Simulation summary

Within WC, a sulfur dopant on an arsenic site (site 1 of 2) in In4NAs3 (Amm2) (1 in 12) (remark: doubtful: it includes the strain energy of another functional's geometry) is found to have a substitutional energy of -1.3 eV.
A zinc dopant on an indium site (next to 4 Po) in AgIn2Po3At (P1) (1 in 8) was studied in PBEsol, where its substitutional energy equals 0.4 eV.
Within PBEsol, a copper dopant on a magnesium site in MgHfAl2 (P4/mmm) (1 in 8) is found to have a substitutional energy of -0.4 eV.
A germanium dopant on a silicon site (next to 3 Co, 4 Hf, 1 Nb and 1 Si) in HfNbCoSi2 (C2/m) (1 in 12) was studied in PBEsol, where its substitutional energy equals 0.7 eV.
An antimony dopant on a selenium site (next to 2 Cd and 2 Zn) in CdZn3Se4 (Amm2) (1 in 16) was studied in MACE-MPA-0 (machine-learned potential), where its substitutional energy equals 2.1 eV.
Within HSE06, an indium dopant on a silicon site in Ca2Pt6Si3 (P31m) (1 in 9) is found to have a substitutional energy of 1.3 eV.
A gallium dopant on a nickel site in L12 Ni3Sn (1 in 24) was studied in LDA (remark: doubtful: it includes the strain energy of another functional's geometry), where its substitutional energy equals 0.0 eV.
Within PBEsol, Sb substituting for Nb in A15 Nb3Si (Pm-3n) (1 in 24) is found to have a substitutional energy of 0.5 eV.
A gallium dopant on a silicon site in LaPd2Al4Si (P4/nmm) (1 in 4) was studied in r2SCAN, where its substitutional energy equals 0.3 eV.
Within vdW-DF3-opt1, As substituting for Ge in Sc4Ru7Ge6 (Im-3m) (1 in 12) (remark: doubtful: it includes the strain energy of another functional's geometry) is found to have a substitutional energy of -0.4 eV.
Si substituting for Ti in Ti3Ni4 (R-3) (1 in 12) was studied in HSE06, where its substitutional energy equals -0.7 eV.
A platinum dopant on a nickel site (site 1 of 2) in FePdNi6 (P-6m2) (1 in 18) was studied in PBEsol, where its substitutional energy equals -0.2 eV.
Within PBEsol, a manganese dopant on a tantalum site in double perovskite strontium aluminum tantalate (1 in 4) is found to have a substitutional energy of 6.2 eV.
Within HSE06, a niobium dopant on a molybdenum site in Chevrel-phase Mo3S4 (1 in 12) (remark: doubtful: it includes the strain energy of another functional's geometry) is found to have a substitutional energy of -0.8 eV.
A calcium dopant on a chromium site (12-fold site) in Cr23C6 (Fm-3m) (1 in 23) was studied in PBEsol, where its substitutional energy equals 2.8 eV.
Pb substituting for Bi in Sr5Bi3 (P63/mcm) (1 in 12) was studied in SG4 (remark: doubtful: it includes the strain energy of another functional's geometry), where its substitutional energy equals 0.9 eV.